Simulation summary

DFT (r2SCAN) predicts that Y₃Rh₇Pd₂ intermetallic [R3̄m, rhombohedral] has a minimum Rh–Rh interatomic distance of 2.60 Å, a shortest Rh–Pd distance of 2.67 Å, a shortest Y–Rh distance of 2.99 Å and a shortest Y–Pd distance of 3.02 Å.
hybrid DFT (HSE06) gives Sb3TeS6 [P21/m] a theoretical band gap of 0.00 eV.